First-principles data

- InWO3 (Pm-3m): r2SCAN total magnetic moment per atom 0.00 μB per atom
- LaAuSe (P6_3/mmc): r²SCAN+rVV10 heat of formation -1.48 eV atom⁻¹
- Sc3MoO6 (R-3), (21-31) surface: r²SCAN+U specific surface energy 1.45 J/m2
- ZnTiN2 (Pm), (010) surface: r²SCAN+rVV10 ionisation energy 5.43 eV
- ZnBe4Se5 (P2_1), (100) surface: r²SCAN+rVV10 specific surface energy 0.69 J/m2
- Al2Ti2S7 (P-3m1), (0001) surface: vdW-DF3-opt2 work function φ 7.20 eV
- Ni2PdPt6 (P-31m): r2SCAN total magnetic moment per atom 0.00 μB per atom
- Ag2ZnSnTe2S2 (Fmm2), (012) surface: r²SCAN+rVV10 specific surface energy 0.41 J/m2
- PbAl2O4 (Amm2): r2SCAN total magnetic moment per atom 0.00 μB per atom
- NaMoN2 (P6_3/mmc): r2SCAN (remark: the magnetic order is undecided) total magnetic moment per atom 0.13 μB per atom
- Ra2ZrTaO6 (P6_3/mmc): r2SCAN G 83 GPa, Young's modulus E 210 GPa
- CuHf3V8O24 (P-1): PBE0 largest local moment 0.74 μ_B, saturation magnetisation μ_0M_s 0.00 T, energy change from FM to the most stable non-FM ordering -16 meV per magnetic atom
- AcCuBi2 (I4/mmm), (114) surface: r²SCAN+rVV10 specific surface energy 0.86 J/m2
- Lu4Mn4B13C3 (Pm), (10-1) surface: r2SCAN specific surface energy 2.64 J/m2
- LiIr2Pt2 (P-3m1): LDA density 18.80 g/cm3, energy relative to competing phases 112 meV/atom, density of states at the Fermi energy 0.78 per eV per atom
- LiBaCuSnS4 (I-4): HSE06 calculated lowest direct bandgap 2.42 eV
- Ta3Zn2N2 (P6_3/mmc): r2SCAN cell volume per atom 13.1 A^3/atom
- Ti12N (P-31m): r2SCAN heat of formation -0.32 eV atom⁻¹
- Na2Cu2MgSi2Se6 (C2): r²SCAN+rVV10 heat of formation -0.79 eV atom⁻¹
- Ge11Si6 (I-4): HSE06 heat of formation 0.01 eV atom⁻¹
- Cr2ZrC6Te4 (P-3m1): r2SCAN heat of formation -0.28 eV atom⁻¹
- SrCd2Sb2 (P-3m1): r²SCAN+rVV10 G 21 GPa, Young's modulus E 55 GPa
- ScAlSF4 (P4/mmm): r2SCAN B0 117 GPa
- pyrochlore Lu2Ti2O7 (Fd-3m): r2SCAN calculated lowest direct bandgap 3.14 eV
- Ca7Ge2S6 (R-3m): r²SCAN+rVV10 heat of formation -2.08 eV atom⁻¹
- NaNd2FeO6 (P21): r²SCAN+U (remark: 4f levels left out) calculated band-gap energy 1.38 eV
- MgMo3S4 (P1): r2SCAN total magnetic moment per atom 0.00 μB per atom
- NaNdS2 (R-3m): r2SCAN (remark: 4f moments left out) total magnetic moment per atom 0.00 μB per atom
- CaY10HfON11 (P4/mmm): r²SCAN+rVV10 density 6.22 g/cm3, energy relative to competing phases 25 meV/atom, cohesive energy per atom 6.62 eV atom⁻¹, density of states at the Fermi energy 0.09 per eV per atom
- Li3Bi3Te2O12 (Ia-3d): r2SCAN cell volume per atom 12.4 A^3/atom
- Mg2Cr3N5 (P6_3/mmc), neutral N monovacancy, nitrogen chemical potential at its upper limit: r2SCAN E_form 0.96 eV
- Zr3Ni (Pnma), (010) surface, spin-restricted: r2SCAN specific surface energy 1.98 J/m2